Simulation summary

HSE06 run on W3Ag (Pm-3m), V substituting for W, 1 in 24 finished: density of states N(E) averaged over approximately EF ± 0.4 eV = 0.470 states/eV per atom